Computed values

formula & symmetry & system & method & substitution energy [eV] \\
\hline
zinc telluride & F-43m & Ag incorporated on the Zn sublattice, site fraction 1/16 & DFT (PBE) & 1.21 \\
CdZn2S3 & I-4m2 & Au incorporated on the Cd sublattice, site fraction 1/5 & DFT (PBE) & 2.22 \\
Hf4CN2 & I-4m2 & As incorporated on the N sublattice (site 1 of 2), site fraction 1/10 & DFT (PBEsol) & 4.42 \\
ZnTlGaO4 & R3m & F incorporated on the O sublattice (next to 1 Ga), site fraction 1/16 & DFT (PBE) & -1.07 \\